C at the Ir(111)/β-Si3N4(0001) coincidence interface, solute at the most open of the Ir sites, 1.60 nm² of interface per solute, matching 25:3 surface unit cells, rotated 30°, Si3N4 at 3.2% and 3.2% strain
functional: r2SCAN
remark: not checked against measurements; an idealized interface, with no sites tried inside the Si3N4; the solute relaxes over 1 Å off that site
segregation energy from an interstitial site in bulk Ir (negative if bound): -0.81 eV

boron at the Σ5 (210)[001] symmetric tilt grain boundary in fcc iridium, most energetically favourable interstice, solute density of one atom per 0.83 nm²
functional: r2SCAN
remark: this method missed its lab check
segregation energy from an interstitial site in bulk Ir (negative if bound): -1.85 eV